Computed values

amorphous indium-zinc oxide (2:1 In:Zn), Zn atom (bonded to 5 O; 2.53 Å from the defect) at interstitial H (charge -1; as a hydroxyl; nearest metals In at 2.2 Å, In at 2.5 Å, Zn at 2.5 Å, In at 2.9 Å and Zn at 3.2 Å) by r2SCAN (remark: not checked against measurements; a learned potential made the glass; it may ionize in a larger cell; metals trap two of the electrons, and in HSE06 such forms are almost never as stable as charge +1; without the cell's charged background, about 0.2 eV higher per unit of positive charge; with the core hole its sign may differ) → Zn 1s binding energy shift in the initial-state approximation, relative to the Zn mean in the pristine film -0.41 eV, initial-state ΔBE(Zn 1s) vs. the same atom without the defect -0.03 eV
amorphous gallium-zinc oxide (1:2 Ga:Zn), Zn atom (bonded to 3 O; to 4 O without the defect; 3.92 Å from the defect) at interstitial H (charge -1; as a hydroxyl; nearest metals Zn at 2.4 Å, Zn at 2.4 Å, Zn at 2.7 Å, Zn at 2.9 Å and Ga at 3.3 Å) by r2SCAN (remark: not checked against measurements; a learned potential made the glass; metals trap two of the electrons, and in HSE06 such forms are almost never as stable as charge +1; includes a lasting rearrangement of the glass; without the cell's charged background, about 0.2 eV higher per unit of positive charge; with the core hole its sign may differ) → Zn 1s binding energy shift in the initial-state approximation, relative to the Zn mean in the pristine film 0.70 eV, initial-state ΔBE(Zn 1s) vs. the same atom without the defect 0.68 eV
amorphous indium-zinc oxide (1:5 In:Zn), Zn atom (bonded to 4 O; to 3 O without the defect; 3.40 Å from the defect) at interstitial H (charge -1; as H on metal; nearest metals Zn at 1.7 Å, Zn at 1.7 Å, Zn at 1.7 Å, Zn at 3.3 Å and Zn at 3.4 Å) by r2SCAN (remark: not checked against measurements; a learned potential made the glass; usually not the lowest form at this charge; without the cell's charged background, about 0.2 eV higher per unit of positive charge; with the core hole its sign may differ) → Zn 1s binding energy shift in the initial-state approximation, relative to the Zn mean in the pristine film -0.07 eV, initial-state ΔBE(Zn 1s) vs. the same atom without the defect -0.96 eV
amorphous indium-zinc oxide (1:3 In:Zn), Zn atom (bonded to 4 O and 1 H; to 4 O without the defect; 1.78 Å from the defect) at an O vacancy holding one H (charge +1; as H on metal; the missing O was bonded to 1 In and 3 Zn; nearest metals Zn at 1.8 Å, Zn at 2.0 Å, In at 2.4 Å, Zn at 2.5 Å and Zn at 3.0 Å) by r2SCAN (remark: not checked against measurements; a learned potential made the glass; without the cell's charged background, about 0.2 eV higher per unit of positive charge; with the core hole its sign may differ) → Zn 1s binding energy shift in the initial-state approximation, relative to the Zn mean in the pristine film 0.37 eV, initial-state ΔBE(Zn 1s) vs. the same atom without the defect 0.75 eV
non-crystalline In–Ga–Zn oxide with [In]:[Ga]:[Zn] = 2:1:2, Zn atom (bonded to 5 O; 1.92 Å from the defect) at an O vacancy (charge +2; the missing O was bonded to 2 In, 1 Ga and 1 Zn; nearest metals Ga at 1.6 Å, Zn at 1.9 Å, In at 2.5 Å, In at 2.7 Å and In at 3.3 Å) by r2SCAN (remark: not checked against measurements; a learned potential made the glass; includes a lasting rearrangement of the glass; without the cell's charged background, about 0.2 eV higher per unit of positive charge; with the core hole its sign may differ) → Zn 1s binding energy shift in the initial-state approximation, relative to the Zn mean in the pristine film 0.05 eV, initial-state ΔBE(Zn 1s) vs. the same atom without the defect 0.59 eV
non-crystalline In–Ga–Zn oxide with [In]:[Ga]:[Zn] = 2:1:1, Zn atom (bonded to 4 O; to 5 O without the defect; 2.14 Å from the defect) at an O vacancy (charge 0; the missing O was bonded to 3 In and 1 Zn; nearest metals In at 1.8 Å, Zn at 2.1 Å, In at 2.3 Å, In at 2.3 Å and Ga at 3.3 Å) by r2SCAN (remark: not checked against measurements; a learned potential made the glass; with the core hole its sign may differ) → Zn 1s binding energy shift in the initial-state approximation, relative to the Zn mean in the pristine film 0.24 eV, initial-state ΔBE(Zn 1s) vs. the same atom without the defect 0.66 eV
non-crystalline In–Ga–Zn oxide with [In]:[Ga]:[Zn] = 1:1:4, Zn atom (bonded to 3 O; to 4 O without the defect; 1.66 Å from the defect) at an O vacancy (charge 0; the missing O was bonded to 4 Zn; nearest metals Zn at 1.6 Å, Zn at 1.7 Å, Zn at 1.8 Å, Zn at 1.8 Å and Ga at 3.5 Å) by r2SCAN (remark: not checked against measurements; a learned potential made the glass; with the core hole its sign may differ) → Zn 1s binding energy shift in the initial-state approximation, relative to the Zn mean in the pristine film 1.11 eV, initial-state ΔBE(Zn 1s) vs. the same atom without the defect 1.08 eV
amorphous gallium-zinc oxide (2:1 Ga:Zn), Zn atom (neighbours O at 1.96, 2.00 and 2.14 Å; H at 1.63 Å; nearest metal Ga at 2.86 Å; 1.63 Å from the defect) at an O vacancy holding one H (charge +1; as H on metal; the missing O was bonded to 2 Ga and 2 Zn; nearest metals Zn at 1.9 Å, Ga at 1.9 Å, Zn at 2.4 Å, Ga at 2.4 Å and Zn at 3.4 Å) by r2SCAN (remark: not checked against measurements; a learned potential made the glass; without the cell's charged background, about 0.2 eV higher per unit of positive charge; with the core hole its sign may differ) → Zn 1s binding energy shift in the initial-state approximation, relative to the Zn mean in the pristine film 0.84 eV, initial-state ΔBE(Zn 1s) vs. the same atom without the defect 0.48 eV
non-crystalline In–Ga–Zn oxide with [In]:[Ga]:[Zn] = 1:4:1, Zn atom (bonded to 5 O; 3.99 Å from the defect) at interstitial H (charge +1; as a hydroxyl; nearest metals Ga at 2.5 Å, Ga at 2.6 Å, Ga at 2.6 Å, Ga at 3.1 Å and Ga at 3.2 Å) by r2SCAN (remark: not checked against measurements; a learned potential made the glass; without the cell's charged background, about 0.2 eV higher per unit of positive charge; with the core hole its sign may differ) → Zn 1s binding energy shift in the initial-state approximation, relative to the Zn mean in the pristine film -0.32 eV, initial-state ΔBE(Zn 1s) vs. the same atom without the defect 0.01 eV
amorphous gallium-zinc oxide (1:5 Ga:Zn), Zn atom (bonded to 4 O; 3.98 Å from the defect) at an O vacancy (charge +2; the missing O was bonded to 1 Ga and 2 Zn; nearest metals Zn at 2.2 Å, Zn at 2.3 Å, Ga at 2.7 Å, Ga at 3.1 Å and Zn at 3.3 Å) by r2SCAN (remark: not checked against measurements; a learned potential made the glass; includes a lasting rearrangement of the glass; without the cell's charged background, about 0.2 eV higher per unit of positive charge; with the core hole its sign may differ) → Zn 1s binding energy shift in the initial-state approximation, relative to the Zn mean in the pristine film 0.01 eV, initial-state ΔBE(Zn 1s) vs. the same atom without the defect 0.11 eV
amorphous gallium-zinc oxide (1:1 Ga:Zn), Zn atom (bonded to 4 O; 3.58 Å from the defect) at an O vacancy (charge 0; the missing O was bonded to 3 Ga; nearest metals Ga at 1.5 Å, Ga at 1.9 Å, Ga at 2.1 Å, Zn at 3.2 Å and Zn at 3.6 Å) by r2SCAN (remark: not checked against measurements; a learned potential made the glass; includes a lasting rearrangement of the glass; with the core hole its sign may differ) → Zn 1s binding energy shift in the initial-state approximation, relative to the Zn mean in the pristine film -0.15 eV, initial-state ΔBE(Zn 1s) vs. the same atom without the defect -0.04 eV
amorphous indium-zinc oxide (1:2 In:Zn), Zn atom (bonded to 4 O; 2.78 Å from the defect) at interstitial H (charge -1; as H on metal; nearest metals Zn at 1.8 Å, In at 2.0 Å, Zn at 2.8 Å, Zn at 3.0 Å and In at 3.0 Å) by r2SCAN (remark: not checked against measurements; a learned potential made the glass; usually not the lowest form at this charge; without the cell's charged background, about 0.2 eV higher per unit of positive charge; with the core hole its sign may differ) → Zn 1s binding energy shift in the initial-state approximation, relative to the Zn mean in the pristine film -0.36 eV, initial-state ΔBE(Zn 1s) vs. the same atom without the defect -0.11 eV
non-crystalline In–Ga–Zn oxide with [In]:[Ga]:[Zn] = 1:2:1, Zn atom (bonded to 4 O; 2.41 Å from the defect) at interstitial H (charge -1; as H on metal; nearest metals Zn at 1.7 Å, Ga at 1.9 Å, Zn at 2.4 Å, Ga at 2.5 Å and In at 3.4 Å) by r2SCAN (remark: not checked against measurements; a learned potential made the glass; usually not the lowest form at this charge; without the cell's charged background, about 0.2 eV higher per unit of positive charge; with the core hole its sign may differ) → Zn 1s binding energy shift in the initial-state approximation, relative to the Zn mean in the pristine film -0.17 eV, initial-state ΔBE(Zn 1s) vs. the same atom without the defect -0.04 eV
non-crystalline In–Ga–Zn oxide with [In]:[Ga]:[Zn] = 5:1:6, Zn atom (bonded to 4 O; to 5 O without the defect; 2.59 Å from the defect) at an O vacancy with one H 2.6 Å away (charge -1; as H on metal; the missing O was bonded to 2 In and 2 Zn; the metals nearest to the vacant site are In at 1.6 Å, In at 1.9 Å, Zn at 2.6 Å, Zn at 2.7 Å and Zn at 2.9 Å) by r2SCAN (remark: not checked against measurements; a learned potential made the glass; it may ionize in a larger cell; metals trap two of the electrons, and in HSE06 such forms are almost never as stable as charge +1; without the cell's charged background, about 0.2 eV higher per unit of positive charge; with the core hole its sign may differ) → Zn 1s binding energy shift in the initial-state approximation, relative to the Zn mean in the pristine film 0.02 eV, initial-state ΔBE(Zn 1s) vs. the same atom without the defect 0.39 eV
non-crystalline In–Ga–Zn oxide with [In]:[Ga]:[Zn] = 1:3:6, Zn atom (bonded to 4 O; 3.86 Å from the defect) at an O vacancy holding one H (charge -1; as H on metal; the missing O was bonded to 2 Ga and 2 Zn; nearest metals Zn at 1.8 Å, Zn at 2.2 Å, Ga at 2.7 Å, Ga at 3.1 Å and Ga at 3.4 Å) by r2SCAN (remark: not checked against measurements; a learned potential made the glass; it may ionize in a larger cell; metals trap two of the electrons, and in HSE06 such forms are almost never as stable as charge +1; without the cell's charged background, about 0.2 eV higher per unit of positive charge; with the core hole its sign may differ) → Zn 1s binding energy shift in the initial-state approximation, relative to the Zn mean in the pristine film 0.28 eV, initial-state ΔBE(Zn 1s) vs. the same atom without the defect 0.05 eV